We ran AFQMC on cohesion (against r2SCAN+rVV10) on alpha-GeTe (R3m) and found that its AFQMC correction to E_coh is -0.12 eV per atom. We ran AFQMC on cohesion (against r2SCAN+rVV10) on Rb4OBr2 (I4/mmm) and found that its AFQMC correction to E_coh is -0.07 eV per atom. When Ca1 Cu1 F1 S1 (P4/nmm) is calculated with AFQMC on cohesion (against r2SCAN+rVV10), the AFQMC correction to E_coh is -0.33 eV per atom. We ran AFQMC on cohesion (against r2SCAN) on phase III anhydrous sodium sulfate and found that its AFQMC correction to E_coh is -0.03 eV per atom. We ran AFQMC on cohesion (against r2SCAN) on Al1 Na1 P1 (C2/m) and found that its AFQMC correction to E_coh is 0.01 eV per atom. When α-C2S (P-3m1) is calculated with AFQMC on cohesion (against r2SCAN), the AFQMC correction to E_coh is -0.09 eV per atom. When MgPtO3 (R3c) is calculated with AFQMC on cohesion (against r2SCAN), the AFQMC correction to E_coh is -0.07 eV per atom. When Ca1 F4 Rb2 (I4/mmm) is calculated with AFQMC on cohesion (against r2SCAN+rVV10), the AFQMC correction to E_coh is -0.13 eV per atom. We ran AFQMC on cohesion (against r2SCAN) on chalcopyrite CuBS₂ and found that its AFQMC correction to E_coh is -0.02 eV per atom. We ran AFQMC on cohesion (against r2SCAN) on B1 Ca1 K1 O3 (C2/c) and found that its AFQMC correction to E_coh is -0.09 eV per atom. We ran AFQMC on cohesion (against r2SCAN) on Al2 Ba1 O7 Sb2 (R32) and found that its AFQMC correction to E_coh is -0.02 eV per atom. When NaSrAs (P-62m) is calculated with AFQMC on cohesion (against r2SCAN), the AFQMC correction to E_coh is -0.08 eV per atom. We ran AFQMC on cohesion (against r2SCAN) on Be1 Cu2 Ge1 S4 (I-42m) and found that its AFQMC correction to E_coh is 0.01 eV per atom. We ran AFQMC on cohesion (against r2SCAN) on ordered In₀.₇₅Al₀.₂₅P (P-43m) and found that its AFQMC correction to E_coh is 0.11 eV per atom. When Ca2 I1 N1 (P6₃/mmc) is calculated with AFQMC on cohesion (against r2SCAN), the AFQMC correction to E_coh is -0.09 eV per atom. We ran AFQMC on cohesion (against r2SCAN) on ordered Ga₀.₅Al₀.₅N (P3m1) and found that its AFQMC correction to E_coh is 0.07 eV per atom.